| Crystal | Case | Method | Wavenumber below which modes carry 50% of the heat in a polycrystal with 100 nm grains [cm^-1] | Wavenumber below which modes carry 90% of the heat in a polycrystal with 100 nm grains [cm^-1] |
|---|---|---|---|---|
| perovskite LaErO3 | at a temperature of 300 K | DFT-r2SCAN | 61 | 306 |